Simulation summary

Formula  Symmetry  Case  Theory  Remark  Result
polar orthorhombic HfO2  Pca2_1  hafnium-site zirconium, charge -1, spin 1/2, about C1 symmetry, nucleus: Zr with 7 O at 2.10 to 2.29 Å, part of the defect and with the most spin  r2SCAN on HSE06 geometries  the electron may be partly the host's own  spin density integrated over the atom's Voronoi cell 0.429 electrons
4H-CSi  P6_3mc  defect pair of silicon-site magnesium and carbon-site boron, C(k) and Si(k) sites, spin moment 2 μB in the +1 charge state and 1 μB in the 0 charge state, with the 0 state in a metastable geometry  HSE06  one charge is never the lowest (negative U); from an extrapolated curve; such barriers missed their lab check, and real ones can be far lower  classical electron capture barrier at charge +1 from the configuration coordinate diagram 0.16 eV